| formula | space group | functional | result |
|---|---|---|---|
| NiBeGe2O6 | C2/c | HSE06 | calculated band gap 4.8 eV |
| CsLa(CO3)2 | C2/c | r²SCAN + SOC | valence spin splitting 0.00 meV; valence spin splitting coefficient α 0.00 eV Å; conduction spin splitting 0.00 meV; conduction spin splitting coefficient α 0.00 eV Å |
| BiLi2RbCl6 | R-3 | r²SCAN+rVV10 | energy above hull 35 meV/atom; cohesive energy 3.25 eV/atom; density 2.96 g/cm³; formation energy with spin-orbit coupling -1.757 eV/atom |
| C14H14N2O3 | P-1 | r²SCAN+rVV10 | energy of formation -0.2 eV/atom |
| Pt2PdAs | Cmcm | r2SCAN | states at Fermi level with spin-orbit coupling 0.34 per eV per atom |
| Ag2MgBa5 | I4/mcm | r2SCAN | energy of formation -0.1 eV/atom |
| Co12Tm2P7 | P-6 | r2SCAN | nearest neighbours (Co–P) 2.11 Å; nearest neighbours (Tm–P) 2.78 Å |
| TlCs3O2 | Pmmn | r²SCAN+rVV10 shifted to the HSE06 gap | refractive index at long wavelengths 2.09; electronic permittivity 4.35; refractive index at 589 nm 1.98; birefringence at long wavelengths 0.043; birefringence at 589 nm 0.751; onset of direct absorption at 1 per μm 1.58 eV |